Calculated properties

1. tin-doped Ga₂O₃ in the α (R-3c) phase (Sn on 6.25% of Ga sites, 2.6×10²¹ Sn atoms per cm³), periodic array of neutral dopants, at the undoped r2SCAN lattice, no spin-orbit coupling: r2SCAN meta-GGA (remark: the same calculation in HSE06 missed its lab check) Drude effective mass in the c direction of the dopant-free host with the same number of electrons in rigid bands 0.563 m₀, optical effective mass perpendicular to the c axis (undoped host, rigid bands, same electron concentration) 0.526 m₀
2. anatase TiO₂ (I41/amd) with a 1.56% Cl fraction on the O sublattice (9.1×10²⁰ cm⁻³), periodic array of neutral dopants, at the undoped r2SCAN lattice, site symmetry m, no spin-orbit coupling: TASK on r2SCAN geometries (remark: the same calculation in HSE06 missed its lab check; another form is close in energy, and other methods may prefer it) Drude effective mass in the c direction of the dopant-free host with the same number of electrons in rigid bands 6.26 m₀, optical effective mass perpendicular to the c axis (undoped host, rigid bands, same electron concentration) 0.638 m₀
3. Zn₂SnO₄ (P₄₁₂₂), with 6.25% of Zn replaced by Al (1.5 × 10^21 cm^-3), periodic array of neutral dopants, site beside 6 O, at the undoped r2SCAN lattice, site symmetry 2, no spin-orbit coupling: LAK on r2SCAN geometries (remark: the same calculation in HSE06 missed its lab check) Drude effective mass in the c direction of the dopant-free host with the same number of electrons in rigid bands 0.460 m₀, optical effective mass perpendicular to the c axis (undoped host, rigid bands, same electron concentration) 0.470 m₀
4. N-site-doped InN (P63mc, [S]/([S]+[N]) = 6.25%, N_S = 2.0×10²¹ cm⁻³), periodic array of neutral dopants, at the undoped r2SCAN lattice, no spin-orbit coupling: LAK on r2SCAN geometries (remark: the same calculation in HSE06 missed its lab check) Drude effective mass in the c direction of the dopant-free host with the same number of electrons in rigid bands 0.532 m₀, optical effective mass perpendicular to the c axis (undoped host, rigid bands, same electron concentration) 0.569 m₀